Simulation summary

Q: What does r2SCAN+D3(BJ) give for In2S (Pn-3m)?
A: The DOS within ~0.2 eV of EF is 0.924 states/eV per atom.

Task: estimate the PBE result for Pt₆SbP (I4mm, tetragonal).
Answer: DOS within ~0.2 eV of EF 0.408 states/eV per atom

Q: What does LDA give for CuGeSb₂S₅ (P3m1, trigonal) (-0.5% biaxial strain in the (0001) plane)?
A: The DOS within ~0.2 eV of EF is 0.430 states/eV per atom, the strain energy is 0.356 meV atom⁻¹ and the mean biaxial stress (tension positive) is -0.602 GPa.

Q: What does PBE give for BaAg₂Pb (R-3m, rhombohedral)?
A: The DOS within ~0.2 eV of EF is 0.321 states/eV per atom and the average electron speed at the Fermi level is 6.685 10⁵ m/s.